DFT results

Cs10AgAuO4Te2 (I4/mmm) by MS2 (remark: doubtful) => orientationally averaged effective hole mass (harmonic average) 2.002 m_e
Cu2HgSiTe3S (Cm) by PET-OMAD-S (machine-learned potential) => formation energy per atom -0.1 eV/atom